Computed values

zinc-blende GaP (F-43m), N on P's site next to Te on P's site, charge +1, Cs symmetry, atom: the defect's N, with 4 Ga as neighbours; r2SCAN; highest single-atom vibrational wavenumber with all other atoms frozen: 500 cm-1; middle principal Einstein frequency of the atom with the rest of the lattice held fixed: 458 cm-1; Einstein wavenumber along the softest principal axis (all other atoms fixed): 458 cm-1
4H-SiC (P6₃mc, hexagonal), sulfur replacing carbon, 4H polytype, charge 0, Cs symmetry, atom: the defect's S, with 4 Si as neighbours; HSE06 at r2SCAN's lattice; highest single-atom vibrational wavenumber with all other atoms frozen: 417 cm-1
AlN, hafnium replacing aluminum adjacent to oxygen replacing nitrogen, charge -2, C1 symmetry, atom: the defect's O, with 3 Al and 1 Hf as neighbours; PBEsol at r2SCAN's lattice; Einstein wavenumber ν̃_E in the stiffest direction with the remaining atoms held fixed (supercell of 72 sites, one k-point): 646 cm-1
HfO₂ (Pca2₁, orthorhombic), carbon replacing oxygen adjacent to magnesium replacing hafnium, charge +4, at a 4-fold site of O, C1 symmetry, atom: the defect's C, with 3 O, 1 Mg and 1 Hf as neighbours; r2SCAN; highest single-atom vibrational wavenumber with all other atoms frozen: 1281 cm-1; middle principal Einstein frequency of the atom with the rest of the lattice held fixed: 1194 cm-1; Einstein wavenumber along the softest principal axis (all other atoms fixed): 774 cm-1
monoclinic ZrO₂, nitrogen replacing oxygen adjacent to silicon replacing zirconium, charge +2, at a 3-fold site of O, C1 symmetry, atom: the defect's Si, with 4 O and 1 N as neighbours; r2SCAN; highest single-atom vibrational wavenumber with all other atoms frozen: 581 cm-1; middle principal Einstein frequency of the atom with the rest of the lattice held fixed: 541 cm-1; Einstein wavenumber along the softest principal axis (all other atoms fixed): 536 cm-1
GaAs, beryllium replacing gallium adjacent to tin replacing gallium, charge 0, Cs symmetry, atom: the defect's Be, with 4 As as neighbours; r2SCAN; highest single-atom vibrational wavenumber with all other atoms frozen: 465 cm-1; middle principal Einstein frequency of the atom with the rest of the lattice held fixed: 461 cm-1; Einstein wavenumber along the softest principal axis (all other atoms fixed): 444 cm-1
HfZrO₄ (Pc, monoclinic), nitrogen replacing oxygen adjacent to silicon replacing hafnium, polar orthorhombic phase, Hf and Zr in alternate (001) planes, charge +2, at a 4-fold site of O, C1 symmetry, atom: the defect's N, with 1 O, 1 Si and 1 Zr as neighbours; r2SCAN; highest single-atom vibrational wavenumber with all other atoms frozen: 783 cm-1; middle principal Einstein frequency of the atom with the rest of the lattice held fixed: 668 cm-1; Einstein wavenumber along the softest principal axis (all other atoms fixed): 360 cm-1
Ge, vacancy adjacent to a fluorine interstitial defect, at the measured lattice, charge +1, Cs symmetry, atom: the defect's F, with 1 Ge as neighbours; r2SCAN (remark: a nearby empty level may soften the modes too much; the cell may be too small; may depend on the cell's size and k-points); highest single-atom vibrational wavenumber with all other atoms frozen: 435 cm-1; middle principal Einstein frequency of the atom with the rest of the lattice held fixed: 127 cm-1; Einstein wavenumber along the softest principal axis (all other atoms fixed): 111 cm-1